## H2O adsorbed on the Mo(321) surface precovered with 3.0 × 10^14 (CH3)3CN/cm², periodic surface cell of 1.67 square nanometres
rev-vdW-DF2 results
remark: this method missed its lab check on clean surfaces; the layer rearranges into a lower form than its reference; the search may have missed a lower arrangement of the layer
chemisorption or physisorption energy (negative if bound): -0.77 eV

## HCOOH adsorbed on Ru(0001) precovered with 9.8 O per nm², 1.02 nm² cell
r²SCAN+rVV10//rev-vdW-DF2 results
remark: the same calculation in rev-vdW-DF2 missed its lab check on clean surfaces
chemisorption or physisorption energy (negative if bound): -1.21 eV
ΔE_ads relative to the clean surface (positive = weaker adsorption): -0.19 eV